| crystal | symmetry | system | functional | result |
|---|---|---|---|---|
| cubic vanadium(IV) carbide | - | - | r2SCAN meta-GGA | DOS near EF (about ±0.2 eV) 0.542 states/eV per atom; mean magnitude of the group velocity on the Fermi surface 4.869 10⁵ m/s |
| CdI2-type rhodium ditelluride | - | - | PBE+rVV10L | DOS near EF (about ±0.2 eV) 0.554 states/eV per atom; mean magnitude of the group velocity on the Fermi surface 6.216 10⁵ m/s |
| hexagonal MgHfHg6 | P-6m2, No. 187 | ε_[0001] = -1.5%, uniaxial | DFT (PBE) | DOS near EF (about ±0.2 eV) 0.499 states/eV per atom; strain energy Es 0.597 meV/atom; σ_uniaxial (tensile > 0) -0.628 GPa |
| hexagonal WSiC2 | P63mc, No. 186 | +3% axial strain along [11-20] at fixed cross-section | optB88-vdW | DOS near EF (about ±0.2 eV) 0.339 states/eV per atom |